Calculated properties

We ran r²SCAN on Mo9Se11 (molybdenum selenide) [P6_3/m] and found that its density ρ is 5.96 g/cm3, its formation energy with respect to competing phases is 52 meV/atom, its E_coh per atom is 4.49 eV atom⁻¹ and its total density of states (TDOS) at E_F is 0.45 per eV per atom.
When the (21-30) surface plane of WOs3Ir3 intermetallic [P6_3/m] is calculated with r²SCAN, the γ_surf is 3.40 J/m2.